Computed values

| Formula | Symmetry | System | Theory | Remark | Result |
|---|---|---|---|---|---|
| a-In–Ga–Zn–O with cation ratio In:Ga:Zn = 1:1:4 | - | In atom (neighbours O at 2.08, 2.08, 2.10, 2.22 and 2.38 Å; nearest metal Zn at 3.00 Å; 2.56 Å from the defect) at an O vacancy (charge +2; the missing O was bonded to 1 In, 1 Ga and 2 Zn; nearest metals Zn at 2.1 Å, Zn at 2.3 Å, Ga at 2.3 Å, In at 2.6 Å and Ga at 2.9 Å) | LAK on r²SCAN geometries | such values missed their lab check, which had only other elements; a learned potential made the glass | quadrupole coupling C_Q of ¹¹⁵In 322 MHz; field-gradient asymmetry η 0.34 |
| Ge(110), with one H on each top Ge atom | - | etch step (*Ge)GeF3 + F(g) → *Ge• + GeF4(g) (F• breaking the last Ge-Ge back bond; once the site has reacted with 2 HF), 1.36 nm² cell | rev-vdW-DF2//r²SCAN+rVV10 | r2SCAN+rVV10 missed its lab check on barriers; no saddle was found; semilocal DFT tends to lower or remove radicals' barriers | overall barrier (largest rise from any state to a later one, desorption included) 0.23 eV |
| H3PO4-mediated Si–N bond hydrolysis in Si(OH)3–NHSi(CH3)3 (SiCN cluster model) in water | - | 3 further explicit waters, etchant at 1 mol/L, associative path | LC-ωPBE-D3(BJ)/SMD//B3LYP-D4 | this method missed its lab check; in ωB97M-V/SMD it lies below a neighboring minimum, so is no barrier from that side | Gibbs energy of the second transition state relative to the separated reactants (H transfer, 25 °C) 11.7 kJ/mol |
| quartz-type GeO2 | - | H-H pair (H_i–H_i), charge 0, C2 symmetry, local vibrational mode: the 3rd highest of 5, a rattling of H2 mixed with its rotation, which is far from harmonic, in a phonon gap | PBEsol at r²SCAN's lattice | its lab check passed, but had no case like this | harmonic wavenumber 697 cm-1 |
| a-In-Sn-Zn-O (In:Sn:Zn = 1:1:1) containing an H_i defect | - | 150-atom sample no. 4, Fermi level at the conduction band minimum, against ½H2 | HSE06 hybrid DFT | a learned potential made the glass; the activation energy is too high, to judge by measurements on In-Ga-Zn oxides | lowest formation energy plus long-range migration barrier (charge +1) -0.19 eV |
| an intermediate of the gas-phase ligand exchange WBr5 + BCl3 → WBr4Cl + BBrCl2 | - | doublet, with both the old and the new bonds | ωB97X-D3(BJ) | - | entropy at 298 K and 1 bar relative to the separated reactants -179.1 J/(mol K); total Hirshfeld charge on the first reactant's atoms 0.16 e; net spin population on the first reactant's atoms 0.97 |
| HfB2 | P6/mmm | O at a vacancy trap on the Hf sublattice, O next to 1 B, including the vacancy's formation, O taken from O2 gas, removed Hf referred to the pure element | r2SCAN meta-GGA | not checked against measurements | solution energy (without zero-point energy) 4.79 eV; solution energy (with zero-point energy) 4.84 eV |
| V_O + H near the interface of a-Al2O3 on bixbyite In2O3(001) | - | 5.2 Å into the amorphous Al2O3 from interface 1 | r2SCAN meta-GGA | one site in one model; the defect moves or rebonds away from this site; a lower structure may be missing; the passivant doesn't stay bonded at the defect; includes a wider rearrangement of the stack; not checked against measurements | passivation reaction energy (negative if exothermic) exchanging atoms with H2 molecules (Fermi level at mid-gap of bixbyite In2O3) -1.78 eV |
| thermal ALD of MoSi2 on Mo/Si-terminated tetragonal MoSi2(110) from MoF5, then Si3H8 | - | doses: 10 Pa for 2 s then 100 Pa for 10 s, with 5 s purges | a mean-field microkinetic model on rev-vdW-DF2 (worse than guessing on published processes) | this model missed its lab check; growth from the precursor alone may be false; some by-products' volatility is assumed; by-products leave only because the model's crowding weakens their binding; self-limited growth; the amount may depend on the film's assumed reach | net Mo growth per cycle (200 °C) 3.8 atoms/nm²; net Si growth per cycle (200 °C) 7.7 atoms/nm²; net Mo growth per cycle (300 °C) 5.1 atoms/nm²; net Si growth per cycle (300 °C) 10 atoms/nm²; net Mo growth per cycle (400 °C) 12 atoms/nm²; net Si growth per cycle (400 °C) 23 atoms/nm² |
| (001) face of silicon (2×1 structure, rest of the surface covered with H) | - | band of the antisymmetric deformation of GeH3 bonded to Ge (2 modes per cell) at the reacting site after the step Ge2H6(g) → Ge2H5* + H* (at the two atoms of one dimer (bare Ge and bare Ge)), 2.4 nm² cell | r²SCAN+rVV10 | the product may have lower forms | harmonic wavenumber of the band's lowest mode 875 cm-1; harmonic wavenumber of the band's highest mode 882 cm-1; harmonic wavenumber (as seen by a field normal to the surface) 880 cm-1; harmonic wavenumber (as seen by a field parallel to the surface) 875 cm-1 |
| Ta | Im-3m | interstitial He at the ⟨100⟩ edge dislocation, Burgers vector ⟨100⟩, line along ⟨011⟩, glide plane (011), one defect per 9.3 Å of line | DFT (PBEsol) | - | distance from He to its nearest atom (at the core) 1.95 Å; Löwdin charge of He (at the core) 0.17 e; distance of its best site from the core's centre 1.7 Å; excess Voronoi volume of its best site in the clean core 12.6 % |
| amorphous In-Ga oxide (In:Ga = 1:5) | - | Ga atom (bonded to 4 O; 3.25 Å from the defect) at an O vacancy holding two H (charge 0; as two H on metals; the missing O was bonded to 3 Ga; nearest metals Ga at 1.9 Å, Ga at 1.9 Å, Ga at 2.1 Å, Ga at 3.1 Å and Ga at 3.6 Å) | HSE06 on r²SCAN geometries | such values missed their lab check; a learned potential made the glass | quadrupole coupling C_Q of ⁷¹Ga -17.1 MHz |
| 4H-SiC(11-20) with all other surface sites terminated by H | - | reaction SiH2(g) + CH3* → CH2(SiH3)* (insertion in a surface bond) at a surface Si atom, a neighbouring C bears H, 1.07 nm² cell | r²SCAN+rVV10 | not checked against measurements | activation barrier (from the adsorbed state) 0.65 eV; transition-state energy (relative to the separated reactants) 0.17 eV; reverse barrier 2.94 eV |
| α-Al2O3 (0001) (hydroxylated, bridging OH: 15.3 nm⁻²) | - | C atom (in C8H8O2Ru; bonded to H, 2 C and Ru; C-C 1.43 to 1.52 Å, C-Ru 2.25 Å; one of 2 alike) of the adsorbed product of the step Ru(chd)(CO)3 → Ru(chd)(CO)2* + CO (chd = 1,3-cyclohexadiene), coverage 0.73 per nm² | PBEsol ΔSCF on r²SCAN+rVV10 geometries | not checked against measurements; the product may have lower forms | core-level C 1s binding-energy shift (relative to C bonded to H, 2 C and Ru in gaseous Ru(chd)(CO)3, C-C 1.43 to 1.51 Å, C-Ru 2.22 Å) -1.63 eV |
| cyclo[CH2CH2CH2CH2CH2CH]_ads → cyclo[CH2CH2CH2CH2CHCH]_ads + H_ads at the rhodium (100) surface | - | - | rev-vdW-DF2 | this method missed its lab check | activation barrier from the adsorbed reactant 0.29 eV |
| CH3CH2CH3 on the mixed silicon/titanium-terminated Ti5Si3 (0001) surface | - | - | optB88-vdW//rev-vdW-DF2 | the same calculation in rev-vdW-DF2 missed its lab check; the program warned about an electronic state | adsorption energy (negative if bound) -0.51 eV; formation energy (against CH4(g) and H2(g)) 0.83 eV |
| PtAl2 | Fm-3m | Rh dissolved, rich limits set by the pure elements or spontaneous vacancies, ignoring other compounds | optB86b-vdW on r²SCAN geometries | the same calculation in r2SCAN missed its lab check | equilibrium activation energy of diffusion by Al vacancies, from its most stable site (Pt-rich) 2.08 eV; equilibrium activation energy of diffusion by Al vacancies, from its most stable site (Al-rich) 6.71 eV |
| otherwise H-terminated diamond (111) surface | - | reaction H(g) + SiH2Cl* → SiH2* + HCl(g) (abstraction by a radical) at a surface C atom, a neighbouring C bears H, 0.88 nm² cell | r²SCAN+rVV10 | - | H-Cl distance at the transition state (a bond that the reaction forms) 1.58 Å; Si-Cl distance at the transition state (a bond that the reaction breaks) 2.33 Å; lower bound on the transition state's imaginary frequency 462 cm-1 |
| 2H-MoTe2 (P63/mmc) with S on 6.25% of the Te sites (1.6×10²¹ cm⁻³) | - | bulk layered crystal, periodic array of neutral dopants, at the undoped r2SCAN+rVV10 lattice, no spin-orbit coupling | TASK on r²SCAN+rVV10 geometries | not checked against measurements | shift on doping of the lowest level into which the conduction band edge splits -0.143 eV; spectral weight of the lowest level into which the conduction band edge splits 15 %; shift on doping of the second-lowest level into which the conduction band edge splits 0.074 eV; spectral weight of the second-lowest level into which the conduction band edge splits 79 % |
| zinc-blende GaP | - | vacancy-Zn pair (Vac_P–Zn_Ga), charge +1, spin 1/2, about C3v symmetry, nucleus: P with 4 Ga at 2.36 Å, 5.79 Å from the atom with the most spin, mean of 6 alike | HSE06 hybrid DFT | this charge is never the stable one | net spin on the atom (in its Voronoi cell) 0.004 electrons; net s spin on the atom (in its PAW sphere) 0.001 electrons; net p spin on the atom (in its PAW sphere) 0.002 electrons |
| In3AlAs4 | P-43m | Re at the In position (Re_In), an ordered alloy | G₀W₀@r²SCAN + r²SCAN+rVV10 relaxation energies | spin-orbit coupling matters here, and is left out; less sure for a partly filled d or f shell; not converged with the cell's size; not checked against measurements | transition level above valence band (+1/0) 0.62 eV |
| WS2 | P6_3/mmc | 2H polytype, in shear on (0001) along [2-1-10], other stresses relaxed | rev-vdW-DF2 | - | true shear stress (at 1.4% shear strain) 0.23 GPa; true shear stress (at 3.5% shear strain) 0.51 GPa; true shear stress (at 5.2% shear strain) 0.64 GPa; true shear stress (at 6.1% shear strain) 0.68 GPa; true shear stress (at 7% shear strain) 0.69 GPa; true shear stress (at 7.9% shear strain) 0.67 GPa |
| the gas-phase protolysis Al(CH3CH(CH3)O)(CH3)2 + PH3 → Al(CH3)2(PH2) + CH3CH(CH3)OH | - | - | ωB97M-V//ωB97X-D3(BJ) | - | reaction enthalpy at 298 K 100.1 kJ/mol; Gibbs energy of reaction at 100 °C and 1 bar 90.2 kJ/mol; Gibbs energy of reaction at 200 °C and 1 bar 86.5 kJ/mol; Gibbs energy of reaction at 300 °C and 1 bar 82.7 kJ/mol; Gibbs energy of reaction at 400 °C and 1 bar 78.7 kJ/mol |
| HCOOH* dissociation into HCO* and OH* on Ru(0001) with 2.9 preadsorbed CH2CHCH2 per nm² | - | 1.02 nm² cell | RPBE//rev-vdW-DF2 | an adsorbed state may be short-lived | reverse activation barrier from the separately adsorbed products 0.40 eV |